| formula | space group | system | theory | remark | result | experimental value |
|---|---|---|---|---|---|---|
| MgGa2GeN4 | I-42m, No. 121 | cell parameters taken from MgGa2SnN4 | DD-r2SCANH+SOC | - | theoretical smallest direct gap 3.202 eV | - |
| Fe6Co2NiSi3 | Imm2, No. 44 | - | DFT (LDA) | - | magnetic moment 1.2 μB per atom | - |
| Sr4SbPBr2 | I-4m2 | at 2 GPa | hybrid DFT (HSE06) | - | volume 32 Å³ per atom | - |
| thortveitite (Sc2Si2O7) | - | [001] axis strained uniaxially by +0.5% | DFT-PBEsol | - | lowest optical phonon at the zone centre (negative if imaginary) 136.9 cm⁻¹; mean electronic relative permittivity 3.596; long-wavelength refractive index (mean over directions) 1.896 | unstrained Sc2Si2O7 (C2/m): refractive index = 1.803 (at 589 nm, greatest principal value) |
| Au2PdInSb | P3m1 | - | hybrid DFT (HSE06) | - | volume 22 Å³ per atom | - |
| Ni3AuSn2 | P-3m1 | - | MS0 | - | density of states within about 0.2 eV of the Fermi level 0.392 states/eV per atom | - |
| LiO | P42/mnm | -1.6% uniaxial strain along [100] | hybrid DFT (HSE06) | - | lowest optical phonon at the zone centre (negative if imaginary) 135.3 cm⁻¹ | - |
| Cu2ZnGeSe3Te | Cm, No. 8 | - | hybrid DFT (HSE06) | doubtful | theoretical band gap 0.6 eV | - |
| VMn2Zn | P4/mmm, No. 123 | - | DFT-PBEsol | doubtful | magnetic moment 0.7 μB per atom | - |
| Pd3Ga2 | I4/mmm, No. 139 | - | PBEsol+DMFT | - | largest lasting moment of a d shell in the paramagnet 0.012 μB; largest instantaneous moment of a d shell 0.727 μB; mass enhancement of the quasiparticles 1.021 | - |
| In6NP2As3 | P3m1, No. 156 | (0001)-plane biaxial strain: +2% | LC-ωPBE | - | volume 25 Å³ per atom | - |
| HfMoVN3 | Imm2 | - | DFT (LDA) | doubtful: it includes the strain energy of another functional's geometry | formation energy -1.6 eV per atom | - |
| ordered In0.5Al0.5Se | Cc, No. 9 | - | SevenNet-l3i5 (machine-learned potential) | - | formation energy -0.6 eV per atom | - |
| SrCaSSe | R3m, No. 160 | - | DFT (LDA) | - | theoretical band gap 2.0 eV | - |
| BaPd2P4 | I4/mmm, No. 139 | - | r2SCAN-L | - | formation energy -0.7 eV per atom | - |
| Mo2Ga | I4/mmm | - | TPSS | - | formation energy -0.1 eV per atom | - |
| rock-salt InAs | - | (001) biaxial strain, ε∥ = +2%, ε⊥ = 0 | PET-OMat-S (machine-learned potential) | - | lowest optical phonon at the zone centre (negative if imaginary) 59.14 cm⁻¹ | - |
| Cd3Zn2S4Te | Imm2, No. 44 | - | DFT (r2SCAN) | - | volume 24 Å³ per atom | - |
| Mo2N | R-3m, No. 166 | pressurized to 8 GPa | DFT (r2SCAN) | - | density of states within about 0.2 eV of the Fermi level 0.527 states/eV per atom; mean Fermi velocity 4.170 10⁵ m/s | - |
| Pb3SSeTe | P3m1 | - | DFT-PBEsol | - | formation energy -0.5 eV per atom | - |
| BeB2C2 | Pnnm, No. 58 | - | DFT-PBEsol | - | theoretical band gap 1.2 eV | - |
| Ir2RhAl3 | Cmmm, No. 65 | - | optB88-vdW | - | theoretical band gap 0.0 eV | - |
| YSc2In3Se6 | C2/m, No. 12 | - | SOGGA | - | theoretical band gap 0.0 eV | - |
| CdGeTeO6 | P312 | - | r2SCAN0 | - | volume 12 Å³ per atom | - |
| Ga3Al3N2As4 | P3m1, No. 156 | cell parameters taken from In3Al3N2As4 | DFT (r2SCAN) | - | mean distance to the nearest neighbour 2.264 Å; mean distance from the Ga site to its first shell of neighbours 2.345 Å | - |
| chalcopyrite ZnSiAs2 | - | pressurized to 1.5 GPa | DFT (LDA) | - | theoretical smallest direct gap 0.997 eV | ZnSiAs2 (chalcopyrite, I-42d) at ambient pressure: smallest direct gap = 2.13 eV (300 K, A transition, pseudodirect material) |
| Ti3Sn | Pm-3m, No. 221 | (001)-plane biaxial strain: -0.8% | PET-OMat-S (machine-learned potential) | - | lowest optical phonon at the zone centre (negative if imaginary) 139.9 cm⁻¹ | - |
| Zr3N2 | R-3m, No. 166 | - | HISS | without LO-TO splitting | highest zone-center phonon 513 cm⁻¹ | - |
| ordered MoTe0.5Se1.5 | C2/m, No. 12 | - | r2SCAN+D3(BJ) | - | volume 22 Å³ per atom | - |
| CdCo3Al2 | P4/mmm, No. 123 | - | PET-OMat-S (machine-learned potential) | - | lowest optical phonon at the zone centre (negative if imaginary) 115.7 cm⁻¹ | - |
| CsRbAu2F8 | Imm2, No. 44 | - | DFT (r2SCAN) | - | formation energy -2.0 eV per atom | - |
| CaMgAgAuZn | C2221 | - | r2SCAN+SOC | - | formation energy -0.4 eV per atom | - |